Calculated properties

| crystal | space group | observed | functional | result |
|---|---|---|---|---|
| Cu2Ni3O5 | C2/m | - | PBE+U | net spin moment 0.00 μB/atom |
| CePd4Al8 | I4/mmm | - | PBE | largest local moment 0.70 μ_B; saturation magnetization 0.00 T; magnitude of the spin polarization at the Fermi level 0.0 %; energetic preference for ferromagnetism over the lowest-lying alternative ordering -1 meV per magnetic atom |
| RuBe₂ | P4/nmm, tetragonal | - | r2SCAN | incompressibility 193 GPa |
| DyTl | P4/mmm, tetragonal | - | PBE | heat of formation -0.34 eV/atom |
| Li₃LaFeN₃ | R3̄, rhombohedral | - | r²SCAN+rVV10 | heat of formation -0.77 eV/atom |
| NaPd₂O₃ | R3̄m, rhombohedral | - | HSE06+D3 | calculated direct band gap 2.05 eV; mass density 5.64 g cm⁻³; energy relative to competing phases 91 meV atom⁻¹ |
| AgGaB₄S₈ | P4̄, tetragonal | - | r2SCAN | cell volume per atom 16.1 Å^3/atom |
| NaSrP | P6̄2m, hexagonal | - | HSE06 | net spin moment 0.00 μB/atom |
| Y2Ru2BeB3 | Pc | - | r2SCAN | cell volume per atom 12.9 Å^3/atom |
| VReBr₆ | Pnnm, orthorhombic | - | r²SCAN+U+rVV10 | net spin moment 0.00 μB/atom |
| Cs2BaTe2 | P-3m1 | - | r2SCAN | cell volume per atom 50.8 Å^3/atom |
| Lu2Ni17 | R-3m | Lu2Ni17 (P63/mmc): density = 9.591 g/cm³ (from lattice constants) | r2SCAN | mass density 9.79 g cm⁻³; energy relative to competing phases 16 meV atom⁻¹; cohesive energy of the solid 4.79 eV/atom; DOS at EF 1.07 per eV per atom |
| NH₄PBr₄ | P1̄, triclinic | - | r²SCAN+D4 | mass density 3.10 g cm⁻³; energy relative to competing phases 24 meV atom⁻¹ |
| Li₄Ca₂MgSi₂N₆ | C2/m, monoclinic | - | r2SCAN | heat of formation -1.14 eV/atom |
| SrPa₂O₆ | C2/m, monoclinic | - | r2SCAN | net spin moment 0.00 μB/atom |
| La2Os2Br | R-3m | - | PBE | net spin moment 0.00 μB/atom |